Relaxed structures from a DFT study of a Si vacancy near the interface of Si3N4 on Si(001)

They can include metastable forms and reference structures, such as a clean host or a free molecule. Learned potentials proposed many of the starting structures, and made any amorphous part.

A periodic cell (H18N72Si162, charge -3, net moment 1 μB), relaxed in r2SCAN:
252
Lattice="11.5491 0 0 0 11.5491 0 0.5542 0.4135 28.1478" pbc="T T T"
N 6.857 3.54 0.015
Si 6.568 8.953 0.045
N 11.395 5.036 0.075
N 6.556 10.641 0.115
H 0.133 5.981 0.302
N 4.037 3.939 0.45
N 4.157 0.221 0.563
Si 9.711 0.461 0.801
Si 9.921 4.568 0.981
Si 9.722 8.47 0.967
Si 2.478 3.471 1.143
Si 5.639 3.805 1.211
Si 2.546 11.524 1.237
Si 2.82 7.734 1.331
Si 5.645 11.418 1.412
Si 5.213 7.836 1.544
Si 9.968 2.378 2.219
Si 2.13 5.673 2.348
Si 9.774 6.4 2.376
Si 5.888 5.809 2.511
Si 9.636 10.211 2.479
Si 5.989 1.925 2.576
Si 2.161 9.643 2.578
Si 2.265 1.812 2.698
Si 5.72 9.679 2.928
Si 8.034 2.168 3.724
Si 0.187 6.053 3.706
Si 0.2 2.151 3.79
Si 7.877 6.049 3.771
Si 0.098 9.88 3.775
Si 3.968 5.777 3.892
Si 7.831 9.845 3.952
Si 4.14 1.937 4.053
Si 3.842 9.73 4.222
Si 0.19 4.11 5.121
Si 7.935 4.083 5.128
Si 0.166 0.226 5.201
Si 7.897 0.271 5.227
Si 0.173 7.917 5.159
Si 4.047 3.931 5.311
Si 3.948 7.699 5.335
Si 7.857 7.881 5.251
Si 4.005 0.123 5.492
Si 9.838 4.065 6.531
Si 9.81 0.185 6.608
Si 2.066 4.025 6.584
Si 6.022 4.035 6.574
Si 2.021 7.83 6.638
Si 5.934 7.831 6.614
Si 9.812 7.841 6.57
Si 2.014 0.193 6.696
Si 6.013 0.187 6.689
Si 9.817 2.16 7.926
Si 9.808 9.764 7.94
Si 2.05 2.144 7.999
Si 5.978 2.147 7.99
Si 2.061 5.92 7.991
Si 5.967 5.926 7.984
Si 9.817 5.939 7.977
Si 2.07 9.759 7.985
Si 5.973 9.754 7.979
Si 4.015 2.143 9.317
Si 7.914 2.161 9.327
Si 4.012 5.941 9.325
Si 7.896 9.731 9.332
Si 11.707 9.736 9.35
Si 4.021 9.765 9.316
Si 11.693 2.153 9.361
Si 7.879 5.934 9.353
Si 11.726 5.925 9.385
Si 4.024 0.172 10.611
Si 7.904 0.178 10.583
Si 11.708 0.166 10.615
Si 4.004 4.049 10.723
Si 4.02 7.845 10.724
Si 7.851 4.048 10.774
Si 11.744 4.042 10.793
Si 7.87 7.826 10.755
Si 11.748 7.833 10.779
Si 2.082 0.194 11.942
Si 5.982 0.206 11.907
Si 9.797 11.667 11.964
Si 5.884 4.038 12.134
Si 9.798 4.056 12.112
Si 5.923 7.833 12.122
Si 9.8 7.776 12.119
Si 2.141 4.058 12.174
Si 2.142 7.862 12.172
Si 9.782 2.042 13.287
Si 5.935 9.883 13.296
Si 2.168 2.036 13.397
Si 5.777 2.029 13.38
Si 9.812 9.756 13.356
Si 2.172 9.905 13.383
Si 5.84 5.931 13.579
Si 9.811 5.906 13.615
Si 2.201 5.959 13.63
Si 7.806 1.984 14.523
Si 11.715 1.995 14.597
Si 7.86 9.728 14.659
Si 11.745 9.797 14.696
Si 4.106 10.515 14.651
Si 3.942 1.533 14.93
Si 7.793 5.824 14.915
Si 11.795 5.923 14.992
Si 4.046 6.033 15.192
Si 4.17 8.518 15.875
Si 7.858 11.693 15.929
Si 11.657 11.711 16.042
Si 7.835 3.706 16.076
Si 11.741 3.774 16.1
Si 7.781 7.854 16.131
Si 0.332 7.998 16.232
Si 3.973 3.365 16.544
H 9.608 9.787 17.148
Si 9.693 0.676 17.277
Si 9.794 3.147 17.259
Si 9.762 8.296 17.276
Si 2.071 0.334 17.373
Si 5.92 8.547 17.444
Si 2.429 8.754 17.365
Si 6.046 11.636 17.43
Si 6.15 3.093 17.645
Si 1.812 3.209 17.753
N 2.151 10.298 18.249
N 6.153 10.09 18.25
N 6.372 1.462 18.514
N 1.497 1.609 18.544
N 2.806 7.466 18.511
H 6.335 6.562 18.622
N 5.674 7.333 18.682
N 9.8 3.985 18.871
N 6.646 4.278 18.927
N 1.339 4.491 18.936
H 11.608 7.202 18.868
H 6.881 10.049 18.973
N 4.022 5.092 19.421
Si 4.195 6.824 19.355
N 11.14 9.907 19.437
Si 9.921 11.164 19.4
Si 1.387 7.362 19.486
Si 9.84 8.713 19.585
Si 8.223 4.049 19.661
Si 11.331 4.235 19.745
Si 1.266 10.172 19.755
Si 0.712 1.349 20.087
N 8.749 10.062 20.105
Si 6.446 1.661 20.237
Si 5.367 4.274 20.154
Si 2.471 4.898 20.227
N 10.61 0.831 20.341
H 9.985 1.612 20.514
N 1.652 8.751 20.524
N 7.83 2.622 20.649
N 5.112 2.68 20.693
N 0.464 2.917 20.675
N 1.759 6.35 20.771
N 1.57 11.532 20.832
H 4.004 10.239 20.873
N 9.313 7.766 20.98
H 6.136 8.662 21.035
N 8.389 5.058 21.073
N 4.174 7.173 21.158
N 10.957 5.083 21.259
N 6.009 0.555 21.535
Si 2.593 7.731 21.493
N 5.781 5.077 21.643
H 6.509 5.776 21.559
Si 8.361 9.214 21.576
Si 9.597 6.155 21.66
N 6.631 9.213 21.737
N 3.077 4.38 21.795
N 3.993 10.398 21.883
Si 11.243 3.514 22.047
Si 8.288 3.613 21.999
Si 4.886 1.789 22.15
Si 4.288 5.701 22.177
Si 2.648 11.474 22.217
Si 5.707 10.566 22.291
N 3.172 1.574 22.368
N 9.778 2.82 22.405
H 11.596 8.737 22.423
Si 2.502 3.111 22.817
H 11.026 11.582 22.79
N 11.315 7.983 23.04
N 2.421 8.081 23.089
N 0.819 3.053 23.218
N 8.97 9.547 23.218
N 9.292 6.422 23.406
N 7.972 3.821 23.719
N 5.442 2.031 23.813
Si 9.823 8.092 23.811
N 2.108 10.84 23.806
N 10.898 11.532 23.802
N 8.225 0.951 23.855
Si 9.095 2.431 23.909
N 4.225 5.945 23.893
Si 1.114 7.435 23.908
N 6.059 10.817 24.003
N 1.362 5.793 24.078
H 4.446 7.923 24.221
Si 9.234 11.086 24.166
Si 2.676 9.247 24.296
Si 6.589 0.88 24.435
N 3.086 3.531 24.359
H 0.599 5.281 24.512
Si 8.393 5.338 24.472
Si 2.831 5.205 24.725
N 4.309 8.819 24.68
Si 11.979 2.746 24.834
Si 0.806 11.541 24.765
N 7.042 6.309 24.878
Si 5.495 5.642 25.001
N 10.271 2.514 25.078
Si 4.467 2.797 25.057
N 1.413 8.432 25.309
Si 5.562 9.766 25.282
N 1.294 1.49 25.526
N 10.103 8.399 25.54
N 5.239 4.142 25.778
N 8.814 10.838 25.844
N 11.945 4.089 25.895
N 9.118 4.898 26.006
N 11.896 10.714 26.137
N 6.579 1.007 26.181
Si 10.305 3.732 26.248
Si 11.672 9.036 26.25
N 3.928 1.732 26.304
N 6.985 8.842 26.27
Si 8.824 9.226 26.343
Si 6.766 7.081 26.434
N 2.814 5.341 26.469
N 4.746 10.578 26.511
N 5.19 6.523 26.554
Si 2.309 1.72 26.932
Si 5.038 0.632 26.994
H 4.043 10.035 26.995
Si 8.006 11.939 27.025
Si 1.418 4.58 27.149
Si 4.441 5.065 27.058
H 10.258 3.268 27.631
Si 8.586 5.093 27.679
N 7.788 6.59 27.677
Si 11.999 11.078 27.819
N 9.041 1.33 27.886
N 2.061 3.186 27.923
H 2.989 8.333 28.047
N 11.607 9.245 28.015
N 2.042 11.886 27.983
H 7.752 2.986 28.112
H 8.376 7.32 28.07
N 8.848 9.005 28.052

A periodic cell (H18N72Si162, charge -2), relaxed in r2SCAN:
252
Lattice="11.5491 0 0 0 11.5491 0 0.5542 0.4135 28.1478" pbc="T T T"
N 6.863 3.532 0.023
Si 6.566 8.947 0.036
N 11.402 5.03 0.083
N 6.562 10.635 0.12
H 0.118 5.988 0.28
N 4.038 3.937 0.455
N 4.16 0.221 0.568
Si 9.716 0.455 0.797
Si 9.923 4.56 0.975
Si 9.723 8.465 0.963
Si 2.481 3.464 1.139
Si 5.641 3.801 1.209
Si 2.55 11.522 1.236
Si 2.819 7.73 1.329
Si 5.649 11.414 1.409
Si 5.216 7.836 1.545
Si 9.967 2.369 2.218
Si 2.129 5.668 2.345
Si 9.772 6.39 2.374
Si 5.885 5.808 2.508
Si 9.635 10.199 2.481
Si 5.992 1.92 2.576
Si 2.166 9.641 2.581
Si 2.268 1.811 2.702
Si 5.72 9.68 2.931
Si 8.035 2.166 3.73
Si 0.187 6.057 3.704
Si 0.202 2.153 3.792
Si 7.874 6.051 3.772
Si 0.1 9.882 3.776
Si 3.968 5.773 3.892
Si 7.829 9.847 3.958
Si 4.145 1.934 4.059
Si 3.845 9.735 4.226
Si 0.184 4.114 5.12
Si 7.932 4.085 5.127
Si 0.166 0.228 5.2
Si 7.894 0.272 5.231
Si 0.167 7.92 5.153
Si 7.853 7.882 5.248
Si 4.048 3.931 5.31
Si 3.949 7.7 5.328
Si 4.006 0.125 5.499
Si 9.83 4.073 6.533
Si 9.81 0.187 6.608
Si 2.064 4.036 6.577
Si 6.021 4.037 6.574
Si 2.022 7.841 6.627
Si 5.931 7.834 6.612
Si 9.807 7.848 6.566
Si 2.013 0.204 6.697
Si 6.013 0.189 6.694
Si 9.813 2.164 7.926
Si 9.806 9.766 7.945
Si 2.04 2.156 7.998
Si 5.978 2.151 7.992
Si 2.054 5.931 7.986
Si 5.967 5.932 7.984
Si 9.811 5.951 7.981
Si 2.066 9.766 7.984
Si 5.972 9.755 7.982
Si 4.009 2.157 9.309
Si 7.913 2.161 9.329
Si 4.009 5.955 9.318
Si 7.893 9.734 9.338
Si 4.019 9.775 9.315
Si 11.685 2.164 9.361
Si 7.875 5.942 9.36
Si 11.721 5.941 9.383
Si 11.706 9.741 9.352
Si 4.018 0.185 10.603
Si 7.901 0.181 10.587
Si 11.703 0.174 10.611
Si 3.997 4.063 10.713
Si 4.019 7.855 10.722
Si 7.849 4.051 10.77
Si 11.727 4.059 10.783
Si 7.87 7.834 10.765
Si 11.749 7.843 10.788
Si 2.078 0.204 11.936
Si 5.974 0.209 11.904
Si 9.797 11.672 11.967
Si 5.876 4.042 12.128
Si 2.126 4.086 12.15
Si 9.791 4.065 12.115
Si 5.918 7.843 12.13
Si 9.802 7.788 12.13
Si 2.148 7.88 12.178
Si 9.768 2.047 13.288
Si 5.939 9.894 13.307
Si 5.774 2.033 13.376
Si 2.146 2.07 13.359
Si 9.817 9.77 13.371
Si 2.195 9.929 13.393
Si 5.845 5.929 13.578
Si 9.807 5.913 13.62
Si 2.193 5.966 13.627
Si 7.796 1.971 14.533
Si 11.711 2.011 14.584
Si 7.864 9.746 14.673
Si 11.764 9.81 14.697
Si 4.131 10.537 14.686
Si 3.906 1.566 14.881
Si 7.793 5.825 14.923
Si 11.793 5.934 14.994
Si 4.045 6.014 15.18
Si 4.189 8.516 15.891
Si 7.829 11.697 15.967
Si 11.694 11.731 16.034
Si 7.828 3.701 16.078
Si 11.732 3.782 16.095
Si 7.786 7.859 16.132
Si 0.34 8.01 16.233
Si 3.963 3.37 16.538
H 9.613 9.789 17.138
Si 9.709 0.671 17.268
Si 9.792 3.145 17.259
Si 9.769 8.299 17.276
Si 2.117 0.348 17.399
Si 2.439 8.753 17.368
Si 5.93 11.598 17.422
Si 5.934 8.537 17.466
Si 6.145 3.077 17.649
Si 1.803 3.221 17.748
N 2.159 10.307 18.246
N 6.165 10.072 18.274
N 6.335 1.451 18.502
N 1.521 1.619 18.55
N 2.808 7.463 18.51
H 6.323 6.52 18.601
N 5.679 7.305 18.68
N 9.798 3.982 18.868
N 6.638 4.269 18.922
N 1.336 4.496 18.932
H 11.611 7.204 18.864
H 6.933 10.057 18.956
N 4.016 5.083 19.421
Si 4.196 6.815 19.357
N 11.151 9.905 19.431
Si 9.933 11.164 19.396
Si 1.388 7.36 19.486
Si 9.848 8.713 19.586
Si 8.218 4.043 19.657
Si 11.328 4.235 19.745
Si 1.272 10.174 19.756
Si 0.723 1.352 20.091
N 8.762 10.064 20.107
Si 6.435 1.654 20.225
Si 5.364 4.269 20.155
Si 2.467 4.894 20.231
N 10.622 0.833 20.334
H 9.995 1.613 20.506
N 1.661 8.751 20.52
N 7.825 2.613 20.64
N 5.107 2.677 20.697
N 0.471 2.92 20.674
N 1.756 6.349 20.772
N 1.578 11.533 20.832
H 4.005 10.228 20.878
N 9.317 7.763 20.977
H 6.146 8.673 21.019
N 8.387 5.051 21.069
N 4.174 7.168 21.157
N 10.954 5.081 21.259
N 6.008 0.553 21.534
Si 2.595 7.729 21.492
N 5.781 5.074 21.643
H 6.505 5.778 21.553
Si 8.365 9.214 21.575
Si 9.594 6.15 21.655
N 6.636 9.212 21.733
N 3.075 4.38 21.799
N 3.995 10.392 21.888
Si 11.242 3.512 22.046
Si 8.285 3.605 21.992
Si 4.888 1.786 22.152
Si 4.289 5.698 22.177
Si 2.653 11.471 22.22
Si 5.71 10.562 22.288
N 3.174 1.571 22.373
N 9.778 2.812 22.4
H 11.596 8.738 22.428
Si 2.502 3.108 22.818
H 11.028 11.579 22.792
N 11.316 7.981 23.041
N 2.422 8.077 23.089
N 0.818 3.049 23.218
N 8.971 9.543 23.221
N 9.29 6.419 23.404
N 7.974 3.817 23.715
N 5.443 2.027 23.817
Si 9.823 8.087 23.809
N 2.109 10.837 23.809
N 10.9 11.528 23.804
N 8.227 0.947 23.858
Si 9.096 2.427 23.905
N 4.226 5.941 23.895
Si 1.115 7.431 23.907
N 6.061 10.812 24.004
N 1.362 5.789 24.079
H 4.446 7.921 24.225
Si 9.236 11.081 24.165
Si 2.677 9.243 24.295
Si 6.59 0.875 24.435
N 3.085 3.527 24.362
H 0.597 5.277 24.507
Si 8.393 5.334 24.467
Si 2.832 5.201 24.725
N 4.307 8.814 24.688
Si 11.98 2.741 24.834
Si 0.807 11.537 24.764
N 7.044 6.305 24.882
Si 5.496 5.639 25.001
N 10.271 2.51 25.076
Si 4.468 2.794 25.057
N 1.415 8.427 25.311
Si 5.56 9.765 25.282
N 1.292 1.485 25.531
N 10.104 8.392 25.542
N 5.241 4.138 25.782
N 8.818 10.834 25.848
N 11.945 4.083 25.898
N 9.118 4.895 26.006
N 11.898 10.709 26.138
N 6.581 1.002 26.185
Si 10.305 3.728 26.244
Si 11.673 9.03 26.246
N 3.928 1.73 26.309
N 6.987 8.838 26.281
Si 8.828 9.221 26.344
Si 6.767 7.074 26.438
N 2.815 5.335 26.472
N 4.752 10.574 26.52
N 5.191 6.519 26.559
Si 2.308 1.717 26.933
Si 5.04 0.631 26.994
H 4.032 10.038 26.985
Si 8.008 11.933 27.024
Si 1.419 4.577 27.149
Si 4.442 5.062 27.058
H 10.255 3.264 27.629
Si 8.586 5.086 27.675
N 7.786 6.582 27.687
Si 12.002 11.071 27.816
N 9.039 1.324 27.896
N 2.059 3.183 27.93
H 2.992 8.327 28.046
N 11.61 9.241 28.018
N 2.042 11.882 27.99
H 7.756 2.978 28.118
H 8.381 7.312 28.068
N 8.85 8.997 28.055

A periodic cell (H18N72Si162, charge -1, net moment 1 μB), relaxed in r2SCAN:
252
Lattice="11.5491 0 0 0 11.5491 0 0.5542 0.4135 28.1478" pbc="T T T"
N 6.863 3.537 0.025
Si 6.566 8.954 0.041
N 11.402 5.036 0.087
N 6.561 10.642 0.123
H 0.112 5.997 0.276
N 4.038 3.942 0.457
N 4.159 0.227 0.573
Si 9.717 0.46 0.798
Si 9.923 4.566 0.978
Si 9.723 8.47 0.966
Si 2.481 3.469 1.141
Si 5.64 3.805 1.209
Si 2.55 11.526 1.238
Si 2.819 7.733 1.327
Si 5.649 11.419 1.413
Si 5.215 7.84 1.546
Si 9.968 2.375 2.217
Si 2.128 5.671 2.341
Si 9.771 6.396 2.375
Si 5.885 5.812 2.506
Si 9.635 10.205 2.483
Si 5.992 1.925 2.575
Si 2.165 9.643 2.579
Si 2.268 1.815 2.702
Si 5.72 9.682 2.933
Si 8.035 2.17 3.725
Si 0.187 6.06 3.699
Si 0.202 2.157 3.788
Si 7.873 6.054 3.768
Si 0.1 9.884 3.774
Si 3.967 5.776 3.887
Si 7.83 9.849 3.958
Si 4.146 1.936 4.055
Si 3.843 9.737 4.224
Si 0.183 4.117 5.113
Si 7.929 4.087 5.119
Si 0.167 7.922 5.149
Si 0.165 0.232 5.194
Si 7.894 0.277 5.225
Si 7.853 7.882 5.246
Si 4.047 3.933 5.303
Si 3.949 7.7 5.323
Si 4.005 0.128 5.495
Si 9.828 4.073 6.521
Si 9.81 0.193 6.599
Si 2.063 4.037 6.568
Si 6.02 4.037 6.564
Si 2.021 7.842 6.621
Si 5.93 7.835 6.605
Si 9.808 7.844 6.562
Si 2.012 0.207 6.689
Si 6.013 0.192 6.686
Si 9.812 2.169 7.917
Si 9.806 9.769 7.929
Si 2.039 2.159 7.989
Si 5.977 2.153 7.983
Si 2.055 5.93 7.976
Si 5.966 5.931 7.973
Si 9.812 5.941 7.973
Si 2.065 9.769 7.972
Si 5.972 9.758 7.97
Si 4.008 2.158 9.299
Si 7.911 2.166 9.318
Si 7.873 5.936 9.347
Si 4.009 5.95 9.306
Si 7.895 9.738 9.32
Si 11.703 9.742 9.334
Si 4.018 9.776 9.299
Si 11.685 2.167 9.351
Si 11.724 5.926 9.374
Si 4.016 0.184 10.588
Si 7.906 0.184 10.569
Si 11.694 0.176 10.592
Si 3.999 4.06 10.706
Si 7.877 7.835 10.737
Si 4.017 7.854 10.7
Si 11.74 4.048 10.79
Si 7.85 4.05 10.765
Si 11.735 7.837 10.756
Si 2.069 0.2 11.91
Si 5.978 0.215 11.881
Si 9.794 11.673 11.954
Si 5.872 4.043 12.123
Si 9.794 4.067 12.106
Si 5.926 7.843 12.091
Si 9.799 7.781 12.111
Si 2.129 7.861 12.132
Si 2.147 4.062 12.166
Si 9.781 2.05 13.271
Si 9.806 9.763 13.346
Si 2.136 9.902 13.335
Si 5.949 9.89 13.265
Si 2.161 2.027 13.379
Si 5.795 2.026 13.367
Si 5.86 5.947 13.551
Si 9.808 5.913 13.609
Si 2.179 5.974 13.608
Si 7.815 1.995 14.522
Si 11.712 2.015 14.581
Si 4.079 10.477 14.572
Si 7.858 9.73 14.652
Si 11.739 9.792 14.685
Si 3.954 1.521 14.887
Si 7.795 5.832 14.911
Si 11.789 5.931 14.988
Si 4.048 6.088 15.113
Si 4.152 8.537 15.896
Si 7.89 11.697 15.914
Si 11.654 11.723 16.004
Si 7.834 3.715 16.077
Si 11.735 3.783 16.096
Si 7.782 7.858 16.126
Si 11.867 8.004 16.23
Si 3.961 3.309 16.586
H 9.61 9.797 17.132
Si 9.712 0.683 17.289
Si 9.793 3.159 17.267
Si 9.756 8.307 17.284
Si 2.008 0.332 17.413
Si 5.926 8.544 17.442
Si 2.399 8.748 17.369
Si 6.125 11.649 17.455
Si 6.168 3.098 17.663
Si 1.784 3.209 17.763
N 6.162 10.093 18.24
N 2.125 10.307 18.245
N 6.403 1.469 18.526
N 2.795 7.463 18.502
N 1.467 1.605 18.555
H 6.338 6.575 18.637
N 5.66 7.334 18.668
N 9.798 3.99 18.872
N 6.646 4.282 18.932
N 1.337 4.487 18.94
H 11.605 7.201 18.866
H 6.841 10.033 19.008
N 4.019 5.088 19.414
Si 4.187 6.822 19.356
N 11.133 9.909 19.443
Si 9.914 11.166 19.421
Si 1.381 7.357 19.492
Si 9.829 8.718 19.596
Si 8.224 4.057 19.674
Si 11.326 4.238 19.757
Si 1.254 10.174 19.776
Si 0.697 1.348 20.117
N 8.738 10.066 20.11
Si 5.363 4.274 20.161
Si 2.473 4.894 20.235
Si 6.456 1.665 20.259
N 10.597 0.833 20.36
N 1.657 8.748 20.518
H 9.973 1.608 20.561
N 7.834 2.63 20.659
N 5.112 2.676 20.692
N 0.462 2.921 20.684
N 1.76 6.347 20.772
N 1.565 11.533 20.843
H 4.007 10.246 20.88
N 9.306 7.769 20.981
N 8.39 5.065 21.081
H 6.114 8.63 21.084
N 4.173 7.173 21.152
N 10.957 5.089 21.264
N 6.012 0.555 21.542
Si 2.594 7.731 21.497
N 5.78 5.08 21.643
H 6.515 5.772 21.562
Si 8.353 9.214 21.589
Si 9.599 6.162 21.669
N 6.625 9.212 21.747
N 3.082 4.379 21.797
N 3.992 10.401 21.89
Si 8.29 3.622 22.012
Si 11.243 3.522 22.061
Si 4.885 1.789 22.158
Si 4.291 5.703 22.184
Si 2.65 11.475 22.232
Si 5.706 10.566 22.304
N 3.171 1.576 22.37
N 9.779 2.826 22.413
H 11.596 8.76 22.453
Si 2.503 3.113 22.826
H 11.028 11.58 22.798
N 11.314 7.982 23.038
N 2.42 8.083 23.091
N 0.821 3.054 23.224
N 8.972 9.549 23.224
N 9.293 6.426 23.413
N 7.973 3.825 23.727
N 5.442 2.033 23.818
Si 9.824 8.094 23.818
N 2.108 10.841 23.814
N 10.899 11.532 23.81
N 8.226 0.954 23.861
Si 9.095 2.433 23.918
N 4.228 5.949 23.897
Si 1.113 7.434 23.91
N 6.058 10.82 24.014
N 1.363 5.792 24.078
H 4.447 7.923 24.234
Si 9.235 11.089 24.172
Si 2.676 9.246 24.302
Si 6.59 0.882 24.443
N 3.089 3.534 24.365
H 0.602 5.281 24.516
Si 8.395 5.343 24.48
Si 2.833 5.207 24.73
N 4.307 8.821 24.688
Si 11.98 2.747 24.842
Si 0.806 11.542 24.772
N 7.045 6.315 24.887
Si 5.498 5.646 25.007
N 10.272 2.515 25.085
Si 4.469 2.801 25.064
N 1.412 8.431 25.312
Si 5.559 9.769 25.292
N 1.294 1.49 25.534
N 10.104 8.401 25.547
N 5.242 4.146 25.785
N 11.947 4.091 25.901
N 8.816 10.841 25.852
N 9.121 4.904 26.014
N 11.898 10.713 26.144
N 6.58 1.01 26.189
N 3.928 1.737 26.314
Si 10.307 3.735 26.253
N 6.986 8.845 26.285
Si 11.673 9.034 26.253
Si 8.827 9.228 26.349
Si 6.767 7.082 26.445
N 2.815 5.342 26.475
N 4.748 10.581 26.525
N 5.19 6.526 26.562
Si 2.309 1.722 26.938
Si 5.039 0.637 26.999
H 4.032 10.044 26.997
Si 8.007 11.941 27.029
Si 4.442 5.068 27.062
Si 1.419 4.583 27.153
H 10.258 3.269 27.636
Si 8.586 5.093 27.682
N 7.785 6.589 27.694
Si 12.004 11.075 27.822
N 9.04 1.33 27.899
N 2.058 3.189 27.933
H 2.994 8.333 28.043
N 11.611 9.244 28.023
N 2.042 11.888 27.993
H 7.758 2.983 28.12
H 8.38 7.319 28.075
N 8.849 9.004 28.06
